the gas-phase dissociative ionization e⁻ + SiF3(SH) → SiF2(SH) + F⁺ + 2 e⁻; r2SCAN-D4//ωB97X-D3(BJ) (remark: not checked against measurements); Eth (thermochemical, 0 K): 24.21 eV
polar orthorhombic (Pca21) ZrO₂ with Sc on 9.38% of the cation sites and V on 9.38% of the cation sites, relaxed lattice parameters and positions (zero stress), one Zr₂₆Sc₃V₃O₆₄ SQS, no configurational averaging; hybrid DFT (HSE06) (remark: not checked against measurements); computed band gap Eg (counting any defect levels): 3.47 eV
gaseous ReH, name: rhenium monohydride; r2SCAN-D4//ωB97X-D3(BJ) (remark: not checked against measurements; includes a large, rough spin-orbit shift); vertical detachment energy of the anion: 0.73 eV
unsupported (100) nanosheet comprising 6 cationic layers of orthorhombic Pca21-HfO₂, top and bottom surfaces each with 2 adsorbed HF per 25 Å² cell, polar direction c; LDA on r2SCAN+rVV10 geometries (remark: not checked against measurements); specific surface energy (mean of both faces, relative to the crystal and free HF at 0 K): -1.08 J m-2; energy with respect to the bulk monoclinic (P21/c) phase and isolated HF at 0 K: -234.3 meV per cation; parent bulk phase energy with the monoclinic (P21/c) bulk set to zero: 48.6 meV per cation; ΔE per adsorbed HF with respect to the clean film (negative when adsorption is favored): -2.356 eV
MeOH adsorbed on bare monoclinic WO3(001), molecularly adsorbed at 0.92 per nm²; r2SCAN+rVV10; adsorbate charge state from Bader charge analysis (net charge, electron gain negative): 0.08 e; adsorption-induced vacuum level shift: -0.62 eV
sapphire (aluminum(III) oxide), osmium on the aluminum site, charge -1, atom: Al with 6 O at 1.79 to 2.01 Å, 3.3 Å from the defect; r2SCAN ΔSCF (remark: such values missed their lab check, which had only other elements); EB(Al 2p) − EB(Al 2p, perfect crystal): -0.55 eV; initial-state Al 2p binding-energy shift with respect to the pristine crystal: -0.51 eV; screening contribution to the Al 2p binding-energy shift with respect to the pristine crystal: -0.04 eV
reaction Ti(NH3)Cp2* → Ti(NH3)(Cp)* + (Cp)* on N/Ti-terminated TiN(100); rev-vdW-DF2 (remark: DFT didn't follow the whole path); dTS(Ti-C), breaking bond: 3.75 Å; magnitude of the TS imaginary frequency with the slab atoms held fixed: 119 cm-1; net atomic Bader charges summed over the adsorbate in the transition state: -0.08 e; ZPE correction to the forward barrier: -0.02 eV
elementary step CHC(C)C* + * → CCC* + CH* on Ni(111); optB88-vdW//rev-vdW-DF2 (remark: the same calculation in rev-vdW-DF2 missed its lab check); reaction barrier measured from the adsorbed reactant: 0.57 eV
OH on fluorinated r-TiO₂(110) with terminal and bridging F densities of 5.2 and 5.2 nm⁻², molecularly adsorbed at 0.87 per nm²; rev-vdW-DF2//r2SCAN+rVV10 (remark: not checked against measurements; a self-trapped state could be lower; the gap nearly closes, so it's sensitive to the cell and method; depends on the slab's thickness; the surface is metastable, as it has a lower form; a bond of the surface opens); electronic adsorption energy ΔE_ads, exothermic negative: -1.74 eV
gaseous SiHFClI⁻, doublet, anion of: chlorofluoroiodosilane; ωB97X-D3(BJ); spin population (Hirshfeld) of the hydrogen atom: 0.04; spin population (Hirshfeld) of the fluorine atom: 0.03; spin population (Hirshfeld) of the chlorine atom: 0.14; spin population (Hirshfeld) of the iodine atom: 0.25
gas-phase reaction Zn(NEtMe)2 → ZnH(NEtMe) + MeN=CHMe; ωB97M-V//PBE0-D3(BJ) (remark: not checked against measurements); ΔH_298K for the reaction: 77.6 kJ mol⁻¹; Gibbs free energy of reaction at 298 K and 1 bar: 27 kJ mol⁻¹; Gibbs free energy of reaction at 500 K and 1 bar: -12 kJ mol⁻¹; Gibbs free energy of reaction at 700 K and 1 bar: -50 kJ mol⁻¹
gaseous GeH2I2, name: diiodogermane; ωB97X-D3(BJ); Hirshfeld partial charge on germanium: 0.26 e; charge on each hydrogen atom by Hirshfeld partitioning: -0.04 e; charge on each iodine atom by Hirshfeld partitioning: -0.09 e
pre-reactive complex in the gas-phase reaction of MoOF₄ with Si(OSiH₃)₃ to give MoOF₃ and SiF(OSiH₃)₃, doublet; second reactant: a molecular model of an E′ centre, which is a threefold Si with an unpaired electron; surface modeled: silica; PW6B95-D3(BJ)//ωB97X-D3(BJ) (remark: not checked against measurements); H_rel (298 K, separated reactants as zero): -56.4 kJ mol⁻¹
Ga-Gd co-doped wurtzite AlN with 8.33% Ga and 8.33% Gd on the cation sites, unstressed single-domain crystal, disorder represented by a single Al₄₀Ga₄Gd₄N₄₈ quasirandom cell; DFT (PBEsol) (remark: not checked against measurements); piezoelectric modulus e33: 1.56 C m⁻²; piezoelectric modulus e31: -0.59 C m⁻²; piezoelectric modulus e15: -0.39 C m⁻²; e31,f: -1.15 C m⁻²
the gas-phase silylation Ga(C2H5)3 + Si2H6 → Ga(C2H5)2(SiH3) + SiH3CH2CH3; CCSD(T)//ωB97X-D3(BJ) (remark: not checked against measurements); 298 K reaction enthalpy: -23.5 kJ mol⁻¹
alpha-gallium mononitride, vacancy on the nitrogen sublattice adjacent to arsenic on the nitrogen site, charge +1, atom: As with 4 Ga at 2.26 to 2.29 Å, part of the defect; r2SCAN ΔSCF (remark: such values missed their lab check); As 3d core-level shift with respect to As_Ga in the +2 charge state: -4.66 eV; As 3d initial-state CLS vs. As_Ga (q = +2): -4.65 eV; core-hole screening contribution to the As 3d binding-energy shift with respect to substitutional As_Ga with charge +2: -0.01 eV
HF-mediated Si–N bond cleavage in the Si(NH₂)₃-NHSiH₃ cluster model of SiN_x in water, 3 additional explicit water molecules, 1 M etchant, associative mechanism; DLPNO-CCSD(T)/CBS//B3LYP-D4 plus ωB97M-V/SMD solvation (remark: this method missed its lab check); ΔG of the reactant complex vs. separated reactants (25 °C): 8.8 kJ mol⁻¹; ΔG_TS1 relative to the sum of the isolated reactants (Si–F bond making, T = 25 °C): 13.8 kJ mol⁻¹; ΔG of the first intermediate (adduct) vs. separated reactants at 25 °C: -48.6 kJ mol⁻¹; G(INT2, adduct) − G(separated reactants) at 25 °C: 13.6 kJ mol⁻¹; relative Gibbs energy of the third transition state (hydrogen transfer, 25 °C, separated reactants = 0): 17.4 kJ mol⁻¹; Gibbs energy of the third reaction intermediate (adduct) minus the summed Gibbs energies of the individual reactants at 25 °C: -4.7 kJ mol⁻¹
molecule of N₂ occupying an interstice in an amorphous oxide of In and Zn in the atomic ratio 2:1, EF = E_CBM, with respect to N₂(g), site bordering a void, geometry at charge 0: N₂ molecule, one N with d(N–Zn) = 2.43 Å, the other without metal bonds; DFT (r2SCAN) (remark: a learned potential made the glass; not checked against measurements; without dispersion; one site in one model); energy required to form the defect in charge state 0: 1.65 eV
B-doped wurtzite AlN with B on 16.7% of cation sites, (0001) thin film under +2% biaxial strain, one quasirandom Al₄₀B₈N₄₈ supercell; DFT (r2SCAN) (remark: not checked against measurements); longitudinal acoustic velocity along c (open circuit): 10.99 km s⁻¹
bare Mo(110) slab, reaction MoCl5 → MoCl4* + Cl* at a full inhibitor layer of diethyl sulfide (bound by Et2S → C2H5S* + C2H5*; 2.6 per nm²), less one molecule per cell,, 1.54 nm² surface unit cell; rev-vdW-DF2//r2SCAN+rVV10 (remark: not checked against measurements; its electronic state is in doubt; the inhibitors move aside, over an unknown barrier; the reference layer relaxed to a lower form); energy change of reaction from isolated reactants to adsorbed products: -6.13 eV
the gas-phase dissociative electron attachment e⁻ + SiMe2(OH)2 → SiMe2(OH)⁻ + OH; PBE0-D3(BJ)//ωB97X-D3(BJ) (remark: not checked against measurements); Eth (thermochemical, 0 K): 4.71 eV
gas-phase dissociation GaMe2(NC4H8)⁻ → GaMe(NC4H8)⁻ + CH3, ligand: pyrrolidino; ωB97M-V//ωB97X-D3(BJ) (remark: not checked against measurements; the ion is at best metastable); dissociation energy at 0 K: 1.79 eV
wurtzite Al0.67Sc0.33N with Y on 2.08% of the cation sites, stress-free, one quasi-random Al31Sc16YN48 cell; r2SCAN+rVV10; ECN(N): 3.8; mean bond distance of N to its bonded neighbours: 1.952 Å
TMA precursor adsorbed on bare IrO₂(110), coverage 0.83 per nm², reacted: split into AlCH3 (on Ir and O), CH3 (on O) and CH3 (on Ir), 2 Al-C bonds opened; rev-vdW-DF2 (remark: the same calculation in r2SCAN+rVV10 missed its lab check; the thin slab distorts; counts from the monomer, though the vapour can be largely dimers; other products may be lower); adsorption energy of the reacted state relative to the gas-phase molecule (negative if exothermic): -5.03 eV